First-principles data

Crystal, Symmetry, System, Theory, Remark, Photodetector bandwidth [GHz], Quantum efficiency at a wavelength of 355 nm [%], Product of 3 dB bandwidth and QE [GHz], Saturation current density J_sat [A/cm²]
PtSiS3, C2/m, "wavelength: 355, thickness: 2000, diameter: 50, bias: 3, gap: HSE06, bands: semilocal, electron mobility: 300", "a photodiode's simulation (drift-diffusion from r2SCAN+rVV10 and HSE06, with an input set by hand)", with an input set by hand, 9.66, 100, 9.66, 388.8
NaSiB3, R-3m, "wavelength: 355, thickness: 2000, diameter: 50, bias: 3, gap: HSE06, bands: semilocal, shift: -0.2", "a photodiode's simulation (drift-diffusion from r2SCAN+rVV10 and HSE06, with an input set by hand)", with an input set by hand, 3.00, 100, 3.00, 232.0